First-principles data

Formula & Space group & Method & Remark & m$_e$* [mₑ] \\
\hline
Rb2CaBr2I2 & I4/mmm & rev-vdW-DF2 & - & 0.32 \\
MgCdPb$_4$S$_2$Se$_4$ & Cm & HLE17 & - & 0.28 \\
Ba$_3$Mg$_2$Cu$_2$P$_4$ & P$\bar{3}$m1 & r2SCAN meta-GGA & doubtful: the gap is so narrow that the bands may be inverted & 0.68 \\
Pb2Ge2SeSTe2 & Pm, monoclinic & BLYP & doubtful & 0.58 \\
AgLi4NBr2 & R-3m & PBEsol+D3(BJ) & - & 0.25 \\
Cs2Rb2AuI3 & Cmmm & WC & doubtful & 0.83 \\
AgAlSiSe4 & I-4 & MS-B86bl & - & 0.22 \\
Sc$_2$BaSnO$_6$ & R3 & DFT (PBEsol) & - & 0.52 \\
Cs2ZnSnTe4 & I-42m & DFT (PBEsol) & - & 0.36 \\
CdZn3Si2O8 & R-3m & DFT (PBEsol) & - & 0.29 \\
Mg$_2$Sn$_2$PAs$_3$ & C2 & HSE06 hybrid DFT & - & 0.11 \\
ScGe2InSeS4 & Cm & mTASK & - & 0.44 \\
As$_2$Te$_5$ & Fdd2 & r2SCAN meta-GGA & doubtful: it relaxed to a cell whose proportions differ from the given one's by over 8% & 0.43 \\
InGa$_6$P$_7$ & R3m & r2SCAN meta-GGA & doubtful & 0.21 \\
AlNbO$_4$ & P2/c & SOGGA & - & 1.31 \\
Sr$_3$W$_2$O$_9$ & R$\bar{3}$m & DFT-LDA & - & 0.71 \\
Cu$_2$ZnSnS$_2$Se$_2$ & C2 & HSE06 hybrid DFT & - & 0.13 \\
BiSbO$_3$ & Pna2$_1$ & DFT-LDA & - & 0.56 \\
Ga$_4$AlSb$_4$As & I$\bar{4}$m2 & HSE06 hybrid DFT & - & 0.06 \\
LiCu$_2$VSe$_3$S & Cm & HLE16 & - & 3.14 \\
GaSbSSe$_3$ & P1 & HSE06 hybrid DFT & - & 0.85 \\
ZrGe$_2$C$_3$ & Imm2 & r2SCAN meta-GGA & - & 0.35 \\
ZrSn$_2$S$_4$Se$_2$ & Cm & GLLB-SC & - & 0.63 \\
CsAgBr$_2$ & R$\bar{3}$m & TM & - & 0.31 \\